Simulation summary

When the recoil ejection of Cl from the surface of surface obtained by adding 0.8 HCl units per nm² to clean Si(100) with p(2×2) dimer buckling (one trajectory with 5.064 eV imparted along the outward normal to the topmost atom, Cl, held to the surface by 1 Cl-Si bond, 1.18 nm² surface cell at 0 K) is calculated with r²SCAN molecular dynamics, the maximum attractive force on the departing Cl atom is 2.53 eV/Å, the chlorine height increase Δh at peak force is 0.60 Å, the off-normal flight angle at the point of Cl escape is 20 deg, the lateral KE of the ejected Cl as it comes clear is 0.08 eV, the E_kin of the slab at the instant the ejected Cl clears the surface is 0.25 eV and the displacement of the most displaced slab atom as the chlorine atom clears the surface is 0.37 Å.